First-principles data

1. RhGe₂ (Fm3̄m): DFT (r2SCAN) root-mean-square Fermi velocity 8.30 10⁵ m/s, plasma frequency along a 6.33 eV, plasma frequency along b 6.33 eV, plasma frequency along c 6.33 eV
2. Sc₂AsSe (P4/mmm): DFT (r2SCAN) root-mean-square Fermi velocity 6.64 10⁵ m/s, plasma frequency along a 4.57 eV, plasma frequency along b 4.57 eV, plasma frequency along c 4.75 eV
3. TaNbO₃F₃ (R3m): DFT (r2SCAN) root-mean-square Fermi velocity 4.49 10⁵ m/s, plasma frequency along a 3.32 eV, plasma frequency along b 3.32 eV, plasma frequency along c 0.89 eV
4. Y₄Zn₃Ga (R3̄m): DFT (r2SCAN) root-mean-square Fermi velocity 3.55 10⁵ m/s, plasma frequency along a 3.59 eV, plasma frequency along b 3.59 eV, plasma frequency along c 3.50 eV
5. KBaBiHgO₆ (F4̄3m): DFT (r2SCAN) root-mean-square Fermi velocity 4.26 10⁵ m/s, plasma frequency along a 3.05 eV, plasma frequency along b 3.05 eV, plasma frequency along c 3.05 eV
6. Ba2HgTaO6 (Fm-3m): DFT (r2SCAN) root-mean-square Fermi velocity 4.64 10⁵ m/s, plasma frequency along a 3.33 eV, plasma frequency along b 3.33 eV, plasma frequency along c 3.33 eV
7. Sc₂Ti (P6/mmm): DFT (r2SCAN) root-mean-square Fermi velocity 2.91 10⁵ m/s, plasma frequency along a 3.53 eV, plasma frequency along b 3.53 eV, plasma frequency along c 4.45 eV
8. SnSb₄As₃ (R3m): DFT (r2SCAN) root-mean-square Fermi velocity 6.30 10⁵ m/s